First-principles data

formula & space group & case & method & remark & result \\
\hline
RbFeTe2 & C2/c & - & DFT (r2SCAN) & doubtful & m$_e$* 2.08 mₑ \\
Sr$_2$GeSiN$_4$ & I-4 & - & hybrid DFT (HSE06) & - & ρ 5.035 g/cm3; nearest-neighbor distance averaged over all atoms 1.980 Å; cell length a 5.518 Å; c-axis length 7.191 Å; mean distance d$_{avg}$ of the 4 nearest atoms from the Sr site 2.596 Å \\
ZrTaSi & Imma & - & DFT-LDA & - & formation energy -0.51 eV atom⁻¹ \\
NaLi$_5$Cl$_3$Br$_3$ & P1 & - & WC & doubtful: it includes the strain energy of another functional's geometry & E$_{mix}$ (ref. Li$_2$ClBr and Na$_2$ClBr, both P-4m2) 4.418 meV per atom \\
BaPb2F6 & Immm & at 2.5 GPa & AM05 & - & calculated lowest direct bandgap 4.902 eV \\
Au2Ga2SeS3 & Cm & - & TASK & - & m$_e$* 0.76 mₑ \\
BaSn$_2$Te$_3$ & P-3m1 & - & DFT (PBEsol) & - & formation energy -0.73 eV atom⁻¹ \\
TiZr$_2$Zn$_3$ & P4/mmm & - & DFT-LDA & - & D(E) averaged from about 0.4 eV below to about 0.4 eV above E$_F$ 0.663 states/eV per atom \\